{"formula": "Al2Lu", "sg": "Fd-3m", "case": "randomly placed Lu vacancies, 5.9 per 100 lattice sites, or 18% of the Lu sites", "xc": "GGA-PBEsol", "shortest Lu–Lu distance [Å]": 3.30, "closest Lu···Al contact [Å]": 3.08, "shortest Al–Al distance [Å]": 2.65}
{"formula": "LuSi", "sg": "Cmcm", "case": "randomly placed Lu vacancies, 6.2 per 100 lattice sites, or 12% of the Lu sites", "xc": "GGA-PBEsol", "shortest Lu–Lu distance [Å]": 3.37, "closest Lu···Si contact [Å]": 2.80, "shortest Si–Si distance [Å]": 2.36}
{"formula": "Al3Lu", "sg": "Pm-3m, cubic", "case": "random vacancies on the Al sublattice, 5.8 defects per 100 lattice sites, i.e. 8% of the Al sublattice", "xc": "GGA-PBEsol", "shortest Lu–Lu distance [Å]": 3.75, "closest Lu···Al contact [Å]": 2.88, "shortest Al–Al distance [Å]": 2.55}